Computed values

GGA-PBEsol gives C (space group C2/m) (+0.5% uniaxial strain along [100]) an average electron effective mass of 0.45 m_0. As measured, unstrained C (diamond, Fd-3m) has an electron mass of 0.386 m_e (single crystal, conductivity, time-resolved cyclotron resonance).